{"compound": "amorphous multicomponent oxide with In, Ga and Zn cations in a mole ratio of 2:3:1", "system": "In atom (neighbours O at 2.06, 2.13, 2.14, 2.19, 2.26 and 2.53 Å; nearest metal Ga at 3.07 Å; 4.97 Å from the defect) at an O vacancy with one H 4.0 Å away (charge 0; as H on metal; the missing O was bonded to 2 In and 2 Ga; the metals nearest to the vacant site are In at 1.7 Å, Zn at 1.8 Å, Ga at 2.2 Å, Ga at 3.2 Å and Ga at 3.6 Å)", "method": "HSE06 on r2SCAN geometries", "remark": "not checked against measurements; a learned potential made the glass; it may ionize in a larger cell; this method's Ga and In couplings were 30 to 70% too small in two measured radicals; the isotropic part lacks core polarization; this form is never the stable one in HSE06", "isotropic part of the ¹¹⁵In hyperfine tensor [MHz]": 94.0, "principal value of A(¹¹⁵In) with the smallest magnitude [MHz]": 92.0, "¹¹⁵In hyperfine interaction along the principal axis of second-strongest coupling [MHz]": 92.0, "¹¹⁵In HFCC (largest-magnitude principal component) [MHz]": 97.0}
{"compound": "low-density non-crystalline InGaZnO4 (mass density 5.24 g/cm³)", "system": "In atom (neighbours O at 2.08, 2.12 and 2.14 Å; nearest metal Zn at 3.08 Å; 2.92 Å from the defect) with the most spin in its sphere at an O vacancy holding one H (charge 0; as H on metal; the missing O was bonded to 2 Ga and 1 Zn; nearest metals Ga at 1.8 Å, Ga at 1.8 Å, In at 3.0 Å, Zn at 3.1 Å and Zn at 4.0 Å)", "method": "LAK on r2SCAN geometries", "remark": "not checked against measurements; a learned potential made the glass; the isotropic part lacks core polarization; this form is never the stable one in HSE06", "isotropic part of the ¹¹⁵In hyperfine tensor [MHz]": 7396, "principal value of A(¹¹⁵In) with the smallest magnitude [MHz]": 7288, "¹¹⁵In hyperfine interaction along the principal axis of second-strongest coupling [MHz]": 7292, "¹¹⁵In HFCC (largest-magnitude principal component) [MHz]": 7609}